Calculated properties

When the reaction [C2H3O2]* + Mo(PhEt)2 → [C2H3O2]Mo(PhEt)* + PhEt (Mo(PhEt)2 = bis(ethylbenzene)molybdenum) at a full inhibitor layer of acetic acid (bound by AcOH + OH* → C2H3O2* + H2O; 3.4 per nm²), less one molecule per cell, on amorphous SiO2 surface with an OH density of 4.1 nm⁻² (1.45 nm² surface unit cell, gas-phase pressure of 10 Pa) is calculated with transition-state theory on rev-vdW-DF2//r2SCAN+rVV10 (remark: not checked against measurements; a structure isn't fully relaxed; from a constrained structure, not a true saddle; one patch of a glass that a learned potential made; the constraint may raise the top; the products lie above the transition state; the slab has a lower form; with estimated vibrations), the kB T² d ln k/dT for the reaction from the adsorbed state at 250 °C is 1.62 eV and the log10 of the rate constant from the adsorbed state in s⁻¹ at 250 °C is -2.8. When the reaction HfCp(OMe)3 → C8H13HfO3* + H* (by C-H scission; HfCp(OMe)3 = (cyclopentadienyl)trimethoxohafnium) at a full inhibitor layer of acetic acid (bound by AcOH → C2H3O2* + ½ H2; 7.4 per nm²), less one molecule per cell, on clean W(110) surface (1.48 nm² surface unit cell, gas-phase pressure of 10 Pa) is calculated with transition-state theory on optB88-vdW//r2SCAN+rVV10 (remark: not checked against measurements; with estimated vibrations), the kB T² d ln k/dT for the reaction from the adsorbed state at 250 °C is 1.58 eV, the log10 of the rate constant from the adsorbed state in s⁻¹ at 250 °C is -8.2 and the log10 of the reaction probability per surface collision at 250 °C is -22.9. When the reaction N-H* + AlHMe2 → N-AlMe2* + H2 (AlHMe2 = hydridodimethylaluminium) on amorphous Si3N4 with 4.3×10¹⁴ cm⁻² NH2 and 4.3×10¹⁴ cm⁻² NH (1.16 nm² surface unit cell, gas-phase pressure of 10 Pa) is calculated with transition-state theory on r2SCAN+rVV10 (remark: this method missed its lab check on sticking probabilities; a higher saddle may lie on the way; its edge-sharing tetrahedra may be unusually reactive; one patch of a glass that a learned potential made; the slab has a lower form), the kB T² d ln k/dT for the reaction from the adsorbed state at 250 °C is 0.62 eV, the log10(ν / s⁻¹) of the reaction out of the adsorbed state at 250 °C is 13.0, the log10 of the rate constant from the adsorbed state in s⁻¹ at 250 °C is 7.1, the log10 of the back-reaction rate constant in s⁻¹ at 250 °C is 11.2 and the log10 of the reaction probability per surface collision at 250 °C is 0.0. When the reaction Hf(NMe2)4 → C8H23HfN4* + H* (by C-H scission; Hf(NMe2)4 = tetrakis(dimethylamido)hafnium) at a full inhibitor layer of butyl(dimethylamino)dimethylsilane (bound by SiMe2(nBu)(NMe2) → SiC8H20N* + ½ H2; 1.3 per nm²) on clean Cu(111) surface (1.48 nm² surface unit cell, gas-phase pressure of 10 Pa) is calculated with transition-state theory on rev-vdW-DF2//r2SCAN+rVV10 (remark: not checked against measurements; with estimated vibrations), the kB T² d ln k/dT for the reaction from the adsorbed state at 250 °C is 1.36 eV, the log10 of the rate constant from the adsorbed state in s⁻¹ at 250 °C is -3.2, the log10 of the back-reaction rate constant in s⁻¹ at 250 °C is 9.9 and the log10 of the reaction probability per surface collision at 250 °C is -16.2. When the reaction Hf(NMe2)4 → C8H23HfN4* + H* (by C-H scission; Hf(NMe2)4 = tetrakis(dimethylamido)hafnium) at a full inhibitor layer of diethyl sulfide (bound by Et2S → C2H5S* + C2H5*; 2.5 per nm²), less one molecule per cell, on clean Ru(0001) surface (1.57 nm² surface unit cell, gas-phase pressure of 10 Pa) is calculated with transition-state theory on optB88-vdW//r2SCAN+rVV10 (remark: not checked against measurements; the inhibitors move aside, over an unknown barrier; with estimated vibrations), the kB T² d ln k/dT for the reaction from the adsorbed state at 250 °C is 0.57 eV, the log10 of the rate constant from the adsorbed state in s⁻¹ at 250 °C is 3.1 and the log10 of the reaction probability per surface collision at 250 °C is -4.0. We ran transition-state theory on optB88-vdW//r2SCAN+rVV10 on the reaction [CHO2]* + Ru(tmm)(CO)3 → [CHO2]Ru(tmm)(CO)2* + CO (Ru(tmm)(CO)3 = tricarbonyl(trimethylenemethane)ruthenium) at a full inhibitor layer of HCOOH (bound by HCOOH → CHO2* + ½ H2; 5.6 per nm²) on TiN(100) (clean surface) (1.78 nm² surface unit cell, gas-phase pressure of 10 Pa) (remark: not checked against measurements; from a constrained structure, not a true saddle; with estimated vibrations) and found that its kB T² d ln k/dT for the reaction from the adsorbed state at 250 °C is 2.28 eV, its log10 of the rate constant from the adsorbed state in s⁻¹ at 250 °C is -8.8, its log10 of the back-reaction rate constant in s⁻¹ at 250 °C is 8.8 and its log10 of the reaction probability per surface collision at 250 °C is -21.1. When the reaction O-H* + Hf(MeCp)2Me2 → O-Hf(MeCp)2Me* + CH4 (Hf(MeCp)2Me2 = dimethylbis(methylcyclopentadienyl)hafnium) at a full inhibitor layer of acetic acid (bound by AcOH + OH* → C2H3O2* + H2O; 6.7 per nm²), less one molecule per cell, on amorphous HfO2 surface with an OH density of 6.7 nm⁻² (1.19 nm² surface unit cell, gas-phase pressure of 10 Pa) is calculated with transition-state theory on ωB97M-V//r2SCAN+rVV10 (remark: not checked against measurements; a surface atom is drawn up, over an unknown barrier; an unconfirmed saddle; one patch of a glass that a learned potential made; with estimated vibrations), the kB T² d ln k/dT for the reaction from the adsorbed state at 250 °C is 1.48 eV, the log10 of the rate constant from the adsorbed state in s⁻¹ at 250 °C is -1.9, the log10 of the back-reaction rate constant in s⁻¹ at 250 °C is -12.0 and the log10 of the reaction probability per surface collision at 250 °C is -12.2. When the reaction O-H* + AlMe3 → O-AlMe2* + CH4 (AlMe3 = trimethylaluminium) on amorphous Al2O3 surface with an OH density of 7.2 nm⁻² (1.11 nm² surface unit cell, gas-phase pressure of 10 Pa) is calculated with transition-state theory on optB88-vdW//r2SCAN+rVV10 (remark: r2SCAN+rVV10 missed its lab check on sticking probabilities; a lower path may exist; includes a surface proton's move; one patch of a glass that a learned potential made; the slab has a lower form), the kB T² d ln k/dT for the reaction from the adsorbed state at 250 °C is 0.19 eV and the log10 of the rate constant from the adsorbed state in s⁻¹ at 250 °C is 11.0.